Fe₂NiAuN (No. 123) by r²SCAN → Fe-site μ_spin magnitude (incl. SOC) 2.73 μB